Simulation summary

PBEsol+DMFT run on tetragonal Rb2VCl4Br2 in I4/mmm, #139 finished: largest lasting moment of a d shell in the paramagnet = 1.084 μB, largest instantaneous moment of a d shell = 1.691 μB
DFT-PBEsol run on trigonal ScAl2B3N6 in P31m, #157 finished: formation energy = -0.98 eV per atom
MACE-MPA-0 (machine-learned potential) run on cubic Ta2Co6B in Fm-3m, #225 (remark: without LO-TO splitting) finished: highest zone-center phonon = 654 cm⁻¹
r2SCAN+D3(BJ) run on Zr4Se2Te3S3 in Cm finished: shear modulus (Hill average) = 19.68 GPa, Young's modulus (Hill average) = 47.69 GPa, energy of mixing from Zr2SeTe3 and Zr2SeS3 in the Pm structure = 14.68 meV/atom, Poisson's ratio (Hill average) = 0.212